compound & symmetry & theory & calculated energy difference ΔE (absorption onset minus band gap) [eV] & direct absorption onset at α = 10 μm⁻¹ [eV] & α$_{dir}$(589 nm) [per μm] & ideal solar cell efficiency for a 0.5 μm thick absorber with direct absorption only [%] \\
\hline
K$_{3}$Ce$_{2}$ZrSe$_{6}$ & #12 & r2SCAN+rVV10 shifted to the HSE06 gap & 0.09 & 1.28 & 4.1 & 16.7 \\
Na$_{2}$Ni$_{2}$CoO$_{6}$ & #12 & r2SCAN+U shifted to the HSE06 gap & 0.11 & 2.63 & 0.00 & 13.6 \\
LaAgSnTe$_{3}$ & #63 & r2SCAN+rVV10 shifted to the HSE06 gap & 0.79 & 2.01 & 14 & 13.5 \\
C34H28O16 & P-1 & r2SCAN+rVV10 shifted to the HSE06 gap & 0.01 & 3.07 & 2.0 & 20.0 \\
CoP$_{4}$O$_{12}$ & #2 & r2SCAN+U shifted to the HSE06 gap & 0.01 & 2.32 & 0.00 & 16.4 \\
Tl3Ac2UTe6 & C2/m & r2SCAN+rVV10 shifted to the HSE06 gap & 0.18 & 3.48 & 7.2 & 23.9 \\
SrAm$_{2}$(PO$_{4}$)$_{2}$ & #166 & r2SCAN shifted to the HSE06 gap & 0.28 & 3.00 & 0.00 & 6.3 \\
Cd$_{3}$Tl$_{2}$Sb$_{3}$ & #12 & r2SCAN+rVV10 shifted to the HSE06 gap & 0.25 & 1.10 & 62 & 8.4 \\